Calculated properties

Crystal	System	Theory	Remark	Iridium 4f7/2 electron binding energy below the Fermi level after calibration against a single experimental peak [eV]	Ir 4f7/2 binding energy shift relative to the substrate peak [eV]
bare Ir(111)	surface Ir atom (bonded to 9 Ir, and to N of the adsorbate; level with the adsorbate-free surface's top heavy atom; one of 3 alike) beside the adsorbed product of the step N2H4 → NHNH2* + H* (N2H4 dissociates at a bond to H), coverage 0.98 per nm²	PBEsol ΔSCF on r2SCAN+rVV10 geometries	the product may have lower forms	60.66	-0.15